First-principles data

With PBEsol, we obtain for AsGa2AlSb4 (P-4m2) a density of states at the Fermi energy of 0.153 states/eV per atom.

Calculations on ordered Sn0.5Ge0.5O2 (I41md) (under biaxial strain of -1.5% in the (001) plane) with PBEsol (remark: without LO-TO splitting) yield a maximum zone-center phonon frequency (no LO-TO splitting) of 826 cm⁻¹.

With LDA, we obtain for InAl3N4 (P3m1) a hole eff. mass (directional harmonic avg.) of 0.684 m0.

Calculations on the magnesium cobalt oxide MgCo2O3 (Imm2) with SevenNet-0 (machine-learned potential) (remark: not the ground state) yield a G_VRH of 28.04 GPa, a Hill-averaged Young's modulus of 77.44 GPa, a Poisson's ratio from the Hill-averaged bulk and shear moduli of 0.381, a polycrystalline P-wave velocity of 5.821 km s⁻¹, a transverse elastic wave velocity in the polycrystal of 2.555 km s⁻¹ and a θD from the mean sound velocity of 372.5 K.

With PBEsol, we obtain for ordered Hf0.5Ti0.5O2 (P-4m2) (in the HfSnO4 lattice) a hole eff. mass (directional harmonic avg.) of 1.527 m0.

With revPBE+D3(BJ), we obtain for ordered SnS1.5Se0.5 (P3m1) ([11-20]–[1-100] shear strain: +0.75%) a calculated energy gap of 0.57 eV.

With PBE, we obtain for Nb2CN (Imma) (-1% uniaxial strain along [100]) a lattice parameter along the a axis of 4.385 Å, a lattice constant b of 4.463 Å, a c of 17.98 Å, a mass per unit volume of 7.998 g cm⁻³, an average nearest-neighbour interatomic distance of 2.185 Å and a minimum distance from C to its nearest neighbors of 2.173 Å.

Calculations on the vanadium chromium silicide V3CrSi3 (C2/m) with PBE yield a lattice parameter along the a axis of 14.51 Å, a lattice constant b of 3.044 Å, a c of 8.504 Å and a conventional-cell β of 96.20 °.

Calculations on VPtSSe3 (P3m1) (under biaxial strain of +0.8% in the (0001) plane) with PBE+D3(BJ) yield a lattice parameter along the a axis of 3.585 Å, a c of 10.45 Å, a mass per unit volume of 7.355 g cm⁻³, an average nearest-neighbour interatomic distance of 2.478 Å, a minimum distance from Pt to its nearest neighbors of 2.407 Å and a largest Pt–ligand distance in the first coordination shell of 2.482 Å.

Calculations on ordered Ge0.5Si0.5O2 (F-43m) with AM05 yield a calculated energy gap of 3.80 eV.

Calculations on intermetallic RuCoAl2 (Fm-3m) with MACE-MPA-0 (machine-learned potential) yield a bulk modulus B0 of 203 GPa.

Calculations on SiSbI (P3m1) with rev-vdW-DF2 yield a heat of formation of 0.05 eV atom⁻¹.

With PET-OMAD-S (machine-learned potential), we obtain for In2GaPSb2 (I-4m2) (uniaxial [001] strain of +1%) (remark: without LO-TO splitting) a maximum zone-center phonon frequency (no LO-TO splitting) of 283 cm⁻¹.

Calculations on the ruthenium cobalt nickel silicide RuCo2NiSi8 (R3m) with WC (remark: doubtful: it includes the strain energy of another functional's geometry) yield a heat of formation of -0.47 eV atom⁻¹.

With PBEsol, we obtain for the indium gallium aluminum nitride In2Ga2AlN5 (Imm2) a lattice parameter along the a axis of 3.283 Å, a lattice constant b of 16.46 Å, a c of 4.688 Å, a mass per unit volume of 6.111 g cm⁻³, an average nearest-neighbour interatomic distance of 1.968 Å and a minimum distance from Al to its nearest neighbors of 1.895 Å.

Calculations on intermetallic RhAl (R-3m) with PBEsol yield a mass per unit volume of 7.812 g cm⁻³, an average nearest-neighbour interatomic distance of 2.565 Å, a lattice parameter along the a axis of 2.844 Å, a c of 11.82 Å and an average of the 12 shortest interatomic distances from the Rh site of 2.705 Å. Experimentally, RhAl (Pm-3m) has a density of 8.1 g/cm³ (X-ray).